Task: estimate the TPSS result for MoN2Ta (P4/mmm) (remark: doubtful: it includes the strain energy of another functional's geometry).
Answer: ΔH_f -0.51 eV per atom

Task: estimate the PBEsol result for CdNi3O4 (Pm-3m) (+1% [111] uniaxial strain).
Answer: axial stress under uniaxial loading (tensile positive) 0.935 GPa

Q: What does optB88-vdW give for Ta4BC (P4/mcc)?
A: The computed electronic band gap is 0.00 eV.

Task: estimate the PBEsol result for Ga5N6Sc (Cm).
Answer: effective mass of electrons 0.21 m_0